{"compound": "(31-40)-oriented 180° domain wall in AlN with the wurtzite structure", "system": "IDB* inversion domain boundary, kinks every 3½ unit cells, wall step by motion of these kinks, biaxial strain of -3% normal to the c axis", "method": "LDA on r²SCAN+rVV10 geometries", "remark": "not checked against measurements", "domain-wall energy [mJ/m²]": 342.4, "DW migration barrier (whole wall, one step) [mJ/m²]": 198.0}
{"compound": "the gas-phase ligand exchange NiCl2 + BH3 → NiHCl + BH2Cl", "method": "collision-limit rate theory on ωB97M-V//ωB97X-D3(BJ)", "remark": "not checked against measurements; no saddle was found, and the real rate may be far lower; the pair may be trapped as a complex", "log10 of an upper limit on the rate constant (cm³ molecule⁻¹ s⁻¹) at 100 °C in the high-pressure limit": -13.8, "log10 of an upper limit on the rate constant (cm³ molecule⁻¹ s⁻¹) at 200 °C in the high-pressure limit": -12.4, "log10 of an upper limit on the rate constant (cm³ molecule⁻¹ s⁻¹) at 300 °C in the high-pressure limit": -11.5, "log10 of an upper limit on the rate constant (cm³ molecule⁻¹ s⁻¹) at 400 °C in the high-pressure limit": -10.9}
{"compound": "a-HfO2 with an OH site density of 6.7 sites/nm²", "system": "reaction O-H* + Hf(NMe2)4 → O-Hf(NMe2)3* + HNMe2 (Hf(NMe2)4 = tetrakis(dimethylamido)hafnium) at a full inhibitor layer of hexamethyldisilazane (bound by SiMe3(NHSiMe3) + H* → SiC3H9* + SiC3H11N; 2.5 per nm²), surface cell area 1.19 nm²", "method": "r²SCAN+rVV10", "remark": "one patch of a glass that a learned potential made", "reacting H···N separation at the transition state [angstrom]": 1.51, "reacting Hf···O separation at the transition state [angstrom]": 2.25, "reacting O···H separation at the transition state [angstrom]": 1.09, "reacting Hf···N separation at the transition state [angstrom]": 2.23}
{"compound": "a-Al2O3 with an OH site density of 7.2 sites/nm²", "system": "reaction Hf(MeCp)2Me2 → Hf(MeCp)2Me* + Me* (Hf(MeCp)2Me2 = dimethylbis(methylcyclopentadienyl)hafnium), surface cell area 2.22 nm²", "method": "ωB97M-V//r²SCAN+rVV10", "remark": "not checked against measurements; one patch of a glass that a learned potential made; the slab has a lower form", "ΔEr for forming the adsorbed products from the non-interacting reactants, with the surface annealed [eV]": -0.55}
{"compound": "one Zn atom on free-standing graphene with a six-atom hole (one ring) whose 6 rim atoms each carry one F", "method": "r²SCAN+rVV10", "remark": "this method missed its lab check; a lower state that displaces an atom of the sheet isn't counted; a site away from the opening is lower", "E_sheet + E_free atom − E_sheet+atom at the most stable site [eV]": 0.08, "energy at the most stable site relative to bulk Zn [eV]": 1.60, "relative energy of the deepest site (zero: adatom on pristine sheet) [eV]": 0.06}
{"compound": "3C-SiC:Bi (F-43m, [Bi] = 1.8×10²¹ cm⁻³, 3.7% of Si sites)", "system": "periodic dopants in charge state q = 0, undoped lattice parameters from r2SCAN, w/o SOC", "method": "TASK on r²SCAN geometries", "remark": "not checked against measurements", "doped-to-undoped band velocity ratio at the Fermi surface, corrected for supercell band folding": 0.96, "spectral weight of the band crossing EF after unfolding [%]": 95, "bismuth admixture in the band at the Fermi energy [%]": 6.7, "band weight on replaced host atom (undoped, at FS) [%]": 2.6}
{"compound": "cubic diamond (carbon)", "system": "hydrogen in an interstitial position complexed with a germanium substitutional, charge +1, atom: C with 3 C at 1.51 to 1.52 Å and 1 Ge at 1.77 Å, 1.8 Å from the defect", "method": "PBEsol ΔSCF on r²SCAN geometries", "remark": "such values missed their lab check", "C 1s core-electron binding energy shift (ΔCEBE) relative to the pristine lattice [eV]": -0.36}
{"compound": "Cl-transfer step from adsorbed BCl2 to the Mo(111) surface, BCl2* → BCl* + Cl*", "method": "harmonic transition-state theory on optB88-vdW//rev-vdW-DF2", "remark": "the same calculation in rev-vdW-DF2 missed its lab check on barriers", "log10 of the rate constant of the forward reaction in s⁻¹ at 200 °C": 11.9, "log10 of the rate constant of the forward reaction in s⁻¹ at 300 °C": 12.0, "log10 of the rate constant of the forward reaction in s⁻¹ at 400 °C": 12.1, "lg(k_rev/s⁻¹) at 300 °C, site-normalised, unit coverages": 0.3}